First-principles data

dangling bond of N3≡Ga• type near the SiO2 interface with both polar faces of Al0.25Ga0.75N, 0.6 Å into the Al0.25Ga0.75N from interface 1, the metal face, (0001), of Al0.25Ga0.75N against SiO2, total charge +1, reaction: Ga-H + H on an anion → bare Ga + H2 by r²SCAN + harmonic transition-state theory (remark: one path at one site in one model; only H's modes are counted, with one too many at the saddle; no tunnelling; not checked against measurements) -> kinetic isotope effect on the reverse rate, hydrogen over deuterium (at 125 °C) 1.3, kinetic isotope effect on the reverse rate, hydrogen over deuterium (at 400 °C) 1.3
an O vacancy near the interface of amorphous HfO2 on amorphous In3GaZn2O8, 1.4 Å into the amorphous HfO2 from interface 2, total charge +2, reaction: H in the O vacancy + H on a nearby anion → the vacancy + H2 by r²SCAN + harmonic transition-state theory (remark: one path at one site in one model; the H2 is bound to the site; an end point may not be fully relaxed; may include a change elsewhere in the stack; only H's modes are counted; no tunnelling; not checked against measurements) -> kinetic isotope effect on the reverse rate, hydrogen over deuterium (at 125 °C) 1.7, kinetic isotope effect on the reverse rate, hydrogen over deuterium (at 400 °C) 1.6
a regular O atom near the interface of amorphous Al2O3 on amorphous InGaZnO4, 2.0 Å into the amorphous Al2O3 from interface 1, total charge +1, reaction: O-H → H on another O, sought towards the channel's middle by r²SCAN + harmonic transition-state theory (remark: one path at one site in one model; only H's modes are counted; no tunnelling; not checked against measurements) -> kinetic isotope effect on the reverse rate, hydrogen over deuterium (at 125 °C) 3.7, kinetic isotope effect on the reverse rate, hydrogen over deuterium (at 400 °C) 2.3
regular Si-N bond near the interface of Si3N4 on Si(001), 0.5 Å into the Si from interface 1, total charge 0, reaction: Si-N + H2O → Si-OH + H-N by r²SCAN + harmonic transition-state theory (remark: one path at one site in one model; only H's modes are counted, with one too many at the saddle; no tunnelling; not checked against measurements) -> kinetic isotope effect on the reverse rate, hydrogen over deuterium (at 125 °C) 0.8, kinetic isotope effect on the reverse rate, hydrogen over deuterium (at 400 °C) 0.8
near-interface oxygen vacancy in a-Al2O3/a-InGa3Zn2O8, 1.2 Å into the amorphous Al2O3 from interface 1, total charge 0, reaction: the O vacancy + H2 → 2 H on its cations by r²SCAN + harmonic transition-state theory (remark: one path at one site in one model; the products have a lower arrangement; only H's modes are counted; no tunnelling; not checked against measurements) -> kinetic isotope effect on the reverse rate, hydrogen over deuterium (at 125 °C) 1.2, kinetic isotope effect on the reverse rate, hydrogen over deuterium (at 400 °C) 1.2
C dangling bond (three Si back-bonds) near the nitrided SiO2/4H-SiC(0001) and (000-1) interfaces, 0.9 Å into the 4H-SiC from interface 2, the C face, (000-1), of 4H-SiC against nitrided SiO2, total charge 0, reaction: C• + H2 → C-H + H by r²SCAN + harmonic transition-state theory (remark: one path at one site in one model; only H's modes are counted; no tunnelling; the same calculation in HSE06 missed its lab check) -> kinetic isotope effect on the reverse rate, hydrogen over deuterium (at 125 °C) 2.3, kinetic isotope effect on the reverse rate, hydrogen over deuterium (at 400 °C) 1.8
threefold-coordinated Si atom bonded to two Si and one O, close to the HfO2/Si(001) interface, 0.6 Å into the Si from interface 2, the lower (001) face of Si against HfO2, total charge 0, reaction: Si• + NH3 → Si-NH2 + H by r²SCAN + harmonic transition-state theory (remark: one path at one site in one model; the bonds that change differ from those named; the released atom ends up bonded, not free; only H's modes are counted; no tunnelling; not checked against measurements) -> kinetic isotope effect on the reverse rate, hydrogen over deuterium (at 125 °C) 2.0, kinetic isotope effect on the reverse rate, hydrogen over deuterium (at 400 °C) 1.6
a regular Si-N bond near the interface of nitrided SiO2 on Si(001), 1.5 Å into the amorphous SiO2 from interface 1, total charge 0, reaction: Si-N + H2 → Si-H + H-N by r²SCAN + harmonic transition-state theory (remark: one path at one site in one model; may include a change elsewhere in the stack; only H's modes are counted; no tunnelling; not checked against measurements) -> kinetic isotope effect on the reverse rate, hydrogen over deuterium (at 125 °C) 4.4, kinetic isotope effect on the reverse rate, hydrogen over deuterium (at 400 °C) 2.5
Ge dangling bond with mixed back-bonding (two Si, one Ge) near SiO2-covered relaxed Si0.5Ge0.5(001), 0.9 Å into the Si0.5Ge0.5 from interface 1, total charge 0, reaction: Ge• + H2O → Ge-OH + H by r²SCAN + harmonic transition-state theory (remark: one path at one site in one model; the released atom ends up bonded, not free; the products have a lower arrangement; only H's modes are counted; no tunnelling; not checked against measurements) -> kinetic isotope effect on the reverse rate, hydrogen over deuterium (at 125 °C) 2.2, kinetic isotope effect on the reverse rate, hydrogen over deuterium (at 400 °C) 1.7
O vacancy near the amorphous SiO2/β-Ga2O3(010) interface, 0.8 Å into the β-Ga2O3 from interface 1, total charge +1, reaction: H in the O vacancy → the vacancy + H on a nearby anion by r²SCAN + harmonic transition-state theory (remark: one path at one site in one model; an end point may not be fully relaxed; the products have a lower arrangement; only H's modes are counted; no tunnelling; not checked against measurements) -> kinetic isotope effect on the reverse rate, hydrogen over deuterium (at 125 °C) 4.3, kinetic isotope effect on the reverse rate, hydrogen over deuterium (at 400 °C) 2.5
an O vacancy near the interface of amorphous SiO2 on amorphous InGaZnO4, 5.9 Å into the amorphous SiO2 from interface 2, total charge 0, reaction: Si-Si + HF → Si-F + H-Si by r²SCAN + harmonic transition-state theory (remark: one path at one site in one model; may include a change elsewhere in the stack; only H's modes are counted; no tunnelling; not checked against measurements) -> kinetic isotope effect on the reverse rate, hydrogen over deuterium (at 125 °C) 2.5, kinetic isotope effect on the reverse rate, hydrogen over deuterium (at 400 °C) 1.8
an O vacancy near the interface of amorphous HfO2 on amorphous In2O3, 6.5 Å into the amorphous In2O3 from interface 1, total charge +2, reaction: H in the O vacancy + H on a nearby anion → the vacancy + H2 by r²SCAN + harmonic transition-state theory (remark: one path at one site in one model; the products have a lower arrangement; only H's modes are counted; no tunnelling; not checked against measurements) -> kinetic isotope effect on the reverse rate, hydrogen over deuterium (at 125 °C) 2.2, kinetic isotope effect on the reverse rate, hydrogen over deuterium (at 400 °C) 2.0
silicon dangling bond backed by two Si and one Ge near the interface of HfO2/SiO2 on Si0.75Ge0.25(001) biaxially strained to Si, 0.4 Å into the Si0.75Ge0.25 from interface 1, the upper (001) face of Si0.75Ge0.25 against SiO2, total charge +1, reaction: Si-H → bare Si + H in a nearby bond by r²SCAN + harmonic transition-state theory (remark: one path at one site in one model; the products have a lower arrangement; only H's modes are counted; no tunnelling; the same calculation in HSE06 missed its lab check) -> kinetic isotope effect on the reverse rate, hydrogen over deuterium (at 125 °C) 2.1, kinetic isotope effect on the reverse rate, hydrogen over deuterium (at 400 °C) 1.7
near-interface As dangling bond backed by Al, Ga and In (one each) in an Al2O3 on As-terminated In0.5Ga0.5As(001) stack, 1.0 Å into the In0.5Ga0.5As from interface 2, the lower As-terminated (001) face of In0.5Ga0.5As against Al2O3, total charge 0, reaction: As-H + HF → As-F + H2 by r²SCAN + harmonic transition-state theory (remark: one path at one site in one model; an end point may not be fully relaxed; more than one step, with one saddle converged; only H's modes are counted, with one too many at the saddle; no tunnelling; not checked against measurements) -> kinetic isotope effect on the reverse rate, hydrogen over deuterium (at 125 °C) 1.0, kinetic isotope effect on the reverse rate, hydrogen over deuterium (at 400 °C) 1.0
O vacancy near the interface of amorphous HfO2 on monolayer MoS2, 1.1 Å into the amorphous HfO2 from interface 1, total charge +1, reaction: H in the O vacancy → the vacancy + H on a nearby anion by r²SCAN+rVV10 + harmonic transition-state theory (remark: one path at one site in one model; may include a change elsewhere in the stack; the end is hardly a minimum; only H's modes are counted, with one too many at the saddle; no tunnelling; not checked against measurements) -> kinetic isotope effect on the reverse rate, hydrogen over deuterium (at 125 °C) 1.2, kinetic isotope effect on the reverse rate, hydrogen over deuterium (at 400 °C) 1.1
near-interface oxygen vacancy in a-HfO2/a-SiO2, 5.4 Å into the amorphous SiO2 from interface 1, total charge 0, reaction: Si-Si + H2 → Si-H + H-Si by r²SCAN + harmonic transition-state theory (remark: one path at one site in one model; the products have a lower arrangement; only H's modes are counted; no tunnelling; not checked against measurements) -> kinetic isotope effect on the reverse rate, hydrogen over deuterium (at 125 °C) 2.8, kinetic isotope effect on the reverse rate, hydrogen over deuterium (at 400 °C) 2.0